First-principles data

Q: What does HSE give for Al₄PAs₂Sb [P-42m, no. 111] (+2.4% uniaxial strain along [110])?
A: The calculated direct band gap is 1.182 eV.

Q: What does GGA-PBEsol give for B₆N₅Sb [Pmm2, no. 25] (remark: without LO-TO splitting)?
A: The top zone-centre optical mode is 1109 cm⁻¹.

Q: What does r²SCAN give for NbTaAl10 [P312]?
A: The ab-plane electron-phonon resistivity at room temperature is 48.67 uOhm cm, the c-axis ρ_e-ph at room temperature is 37.40 uOhm cm, the λ_ep is 0.549 and the electron mean free path λ (300 K) is 4.638 nm.

Q: What does rMS-RPBEl give for Ti2Al [P63/mmc]?
A: The E_form is -0.3 eV atom⁻¹.

Task: estimate the r²SCAN result for MgY2O4 [Cmcm].
Answer: lowest zone-center optical phonon frequency (negative if imaginary) -116.9 cm⁻¹, average ε_∞ 3.842 and directionally averaged long-wavelength refractive index 1.960

Task: estimate the MACE-MPA-0+D3(BJ) (machine-learned potential) result for dicopper tin trisulfide (Cu₂SnS₃) [Cc, no. 9] (-0.5% uniaxial strain along [001]).
Answer: strain energy per atom 0.087 meV atom⁻¹ and uniaxial stress (+ tensile, − compressive) -0.285 GPa

Q: What does GGA-PBEsol give for Si₄C₃Ge [P-43m, no. 215]?
A: The V/N is 13 Å³/atom.

Q: What does PBEsol+D3(BJ) give for Pb₂SrBr₅Cl [Cm, no. 8] (on the lattice of CaPb2Br5Cl)?
A: The calculated VBM–CBM gap is 3.3 eV.

Q: What does HSE12+SOC give for Pt₇Sc [Fm-3m, no. 225]?
A: The calculated VBM–CBM gap is 0.0 eV.

Q: What does GGA-PBEsol give for Zn₄CdSe₄Te [R3m, no. 160]?
A: The lowest zone-center optical phonon frequency (negative if imaginary) is 24.68 cm⁻¹.

Task: estimate the r²SCAN result for Sn₅SSeTe₃ [Cm, no. 8] (remark: without LO-TO splitting).
Answer: top zone-centre optical mode 208 cm⁻¹

Task: estimate the GGA-PBEsol result for CuNiO2 [Pmmm].
Answer: V/N 9 Å³/atom

Task: estimate the HSE result for AlZn₂Ta [P4/mmm, no. 123].
Answer: K_0 137 GPa

Task: estimate the AM05 result for GaAl2AsN2 [P3m1].
Answer: DOS near E_F (about ±0.4 eV) 0.126 states/eV per atom

Task: estimate the LDA result for PdV₈ [I4/mmm, no. 139].
Answer: DOS near E_F (about ±0.2 eV) 0.994 states/eV per atom

Q: What does r2SCAN+D3(BJ) give for α-rubidium azide?
A: The static dielectric constant is 5.

Q: What does GGA-PBEsol give for Zn₃CaSe₃Te [R3m, no. 160] (remark: doubtful)?
A: The average ε_∞ is 6.997 and the directionally averaged long-wavelength refractive index is 2.645.

Q: What does SevenNet-l3i5+D3(BJ) (machine-learned potential) give for GaAsSiTe [P3m1, no. 156] (remark: without LO-TO splitting)?
A: The top zone-centre optical mode is 373 cm⁻¹.

Task: estimate the SevenNet-l3i5 (machine-learned potential) result for Zn₂CdSTe₂ [Imm2, no. 44].
Answer: V/N 28 Å³/atom

Q: What does GGA-PBEsol give for Ti3FeRh2 [P4/mmm]?
A: The E_form is -0.7 eV atom⁻¹.

Q: What does r²SCAN give for Li4AgCl5 [R3m] (-2% uniaxial strain along [1-100])?
A: The cell length a is 3.855 Å, the length of lattice vector c is 49.22 Å, the ρ_calc is 2.423 g/cm³, the mean nearest-neighbor separation is 2.373 Å, the shortest bond length from Cl to its first coordination sphere is 2.352 Å and the d_max from Cl to its first coordination shell is 2.607 Å.

Task: estimate the HSE result for CoSr₂O₃ [Immm, no. 71].
Answer: net magnetic moment μ 0.2 Bohr magnetons per atom

Q: What does AM05 give for GaIn₃PSb₃ [R3m, no. 160] (at 2 GPa)?
A: The DOS near E_F (about ±0.2 eV) is 0.041 states/eV per atom.

Task: estimate the r²SCAN result for RePbF₆ [R-3, no. 148] (remark: doubtful: it relaxed to a cell whose proportions differ from the given one's by over 8%).
Answer: reciprocal of the direction-averaged inverse hole effective mass 2.626 m0 and largest on-site spin moment 1.776 μB